DFT results

At the PBEsol level, the (110) facet of NbP [I41md] (8.2 Å film) shows a surface energy σ of 2.5 J/m2. According to MACE-MPA-0 (machine-learned potential), a neutral v_Se center (site 5 of 7) in TiPt3SSe7 [P3m1] (36-atom cell, from the pure elements) (remark: doubtful: it includes the strain energy of another functional's geometry) has an E_form of 1.4 eV. At the PBE0+D3(BJ) level, the (010) facet of In3AsSb2 [Imm2] (6.9 Å film) shows an electron affinity of 3.8 eV. According to PBEsol, the (110) surface of half-Heusler ScNiSb [F-43m] (19.2 Å film) has an average nearest-neighbor distance ⟨dNN⟩ of 2.566 angstrom, a slab thickness d between the centres of the outermost atoms of 17.29 angstrom and a shortest interatomic contact of 2.408 angstrom. At the HSE06@PBE level, an Y_La center in KLaSiS4 [P21/m] (1 in 4) shows a calculated largest energy gap near the Fermi level of 3.793 eV and a calculated energy gap between occupied and unoccupied states of 3.793 eV. According to r2SCAN, the (001) facet of TiO2 [Pnma] (18.1 Å film) has a surface energy σ of 0.8 J/m2. As measured, TiO2 (rutile, P42/mnm) has a mean surface energy of 2.2 J/m² (calorimetry). According to PBEsol, the (010) facet of Ge2Sc2Se2Te3 [Cm] (8.5 Å film) has a calculated minimum direct band gap of 0.887 eV. At the PET-OMat-S (machine-learned potential) level, the (010) facet of IrCu5Al4 [C2/m] (4.0 Å film) shows a surface energy σ of 1.3 J/m2.